We ran PBE on a film, in (0001) orientation, of Fe₃Ni₂ (thickness ≈ 8 Å, indexed as {111} in the underlying cubic cell, W substituted for the outermost Fe) and found that its work function is 3.7 eV.